DFT results

Mo1 O6 Te1 Zn1 (P2₁2₁2) | r2SCAN+rVV10 | rigidity modulus 34 GPa | Young's modulus E 88 GPa
Cs2CuAlCl6 (I-42m) | DFT-PBE | mass density 2.43 g cm⁻³ | E_compound − E_competing phases 33 meV atom⁻¹ | crystal binding energy relative to isolated atoms 3.28 eV per atom